First-principles data

At the r²SCAN level, Ir-193 Moessbauer spectrometry of monoclinic Ni₂RhIr₂ [No. 12] shows an isomer shift against Ir metal (Ir) of 0.78 mm/s.
At the r²SCAN level, Ir-193 Moessbauer spectrometry of hexagonal Y₆IrSn₂ [No. 189] shows an isomer shift against Ir metal (Ir) of 2.14 mm/s.
At the r²SCAN level, Ir-193 Moessbauer spectrometry of tetragonal ScTi₃Ir₄ [No. 123] shows an isomer shift against Ir metal (Ir) of 1.28 mm/s.
According to r²SCAN, the 193Ir Mössbauer spectrum of Ti2Fe2Ir2ZnAl [P-4m2] has an isomer shift against Ir metal (Ir) of 0.97 mm/s.